DFT results

| Compound | System | Method | Remark | Increase in resistance-area product over the clean boundary [fΩ m²] | Resistance-area product [fΩ m²] | Mean electron reflection probability [%] | G/A (Landauer) [×10¹⁵ S/m²] |
|---|---|---|---|---|---|---|---|
| H-doped Σ5 (210)[001] symmetric tilt grain boundary in fcc Rh | interstitial solute, N/A = 1.24 nm⁻² | LAK + Landauer transport | the same calculation in r2SCAN missed its lab check on pure metals' clean boundaries; may not be converged | 0 | 0.301 | 41.7 | 1.383 |
| B-decorated Σ11 (113)[1-10] STGB of FCC Cu | interstitial solute, N/A = 3.14 nm⁻² | r²SCAN + Landauer transport | this method missed its lab check on pure metals' clean boundaries; may not be converged | 0.211 | 0.276 | 23.8 | 0.8644 |
| Co substituting for Al at the Σ3 (112)[1-10] symmetric tilt grain boundary in CsCl-type RuAl | 4.59 solute atoms/nm² | LDA + Landauer transport | the same calculation in r2SCAN missed its lab check on pure metals' clean boundaries; what a magnetic solute adds depends strongly on the functional; may not be converged | 0.82 | 1.44 | 66.3 | 0.4610 |
| hcp Ru Σ7 (21-30)[0001] symmetric tilt GB with Sc at the boundary | sitting substitutionally on Ru positions, solute excess counted as 1.64 solute atoms per nm² | r²SCAN + Landauer transport | this method missed its lab check on pure metals' clean boundaries; may not be converged | 0.143 | 0.719 | 51.3 | 0.7140 |
| W at the Σ5 (310)[001] symmetric tilt grain boundary in bcc Mo | substituting for Mo, 3.19 solute atoms per nm² | PBEsol + Landauer transport | the same calculation in r2SCAN missed its lab check on pure metals' clean boundaries; the solute hardly binds there; the solute's site lies off the boundary plane; may not be converged | 0.010 | 0.648 | 45.1 | 0.6957 |
| Si solute at the Σ9 (221)[1-10] STGB in fcc Ir | interstitial solute, N/A = 2.25 nm⁻² | PBEsol + SOC + Landauer transport | the same calculation in r2SCAN missed its lab check on pure metals' clean boundaries; may not be converged | 0.062 | 0.734 | 57.9 | 0.7892 |
| interstitial H at the (211) twin boundary in θ-CuAl2 | 2.71 solute atoms per nm² | r²SCAN + Landauer transport | this method missed its lab check on pure metals' clean boundaries; may include another fault beside the boundary; may not be converged | 0.088 | 1.00 | 48.8 | 0.4872 |
| C54 TiSi2 (011) twin boundary with Al substituting for Si | solute density 0.88 per nm², axis labels chosen so that a < b < c | LAK + Landauer transport | the same calculation in r2SCAN missed its lab check on pure metals' clean boundaries; the solute hardly binds there; the solute's site lies off the boundary plane; may not be converged | 0.011 | 0.825 | 33.7 | 0.4081 |
| L12 Al3Sc Σ5 (310)[001] symmetric tilt boundary with Cl replacing Al | 1.89 solute atoms/nm² | LAK + Landauer transport | the same calculation in r2SCAN missed its lab check on pure metals' clean boundaries; may not be converged | 0.020 | 1.83 | 51.4 | 0.2803 |
| B_i at the Σ3 (112)[1-10] STGB in CsCl-type NiAl | 2.49 solute atoms/nm² | LAK + Landauer transport | the same calculation in r2SCAN missed its lab check on pure metals' clean boundaries; may not be converged | 0.162 | 0.468 | 32.9 | 0.7016 |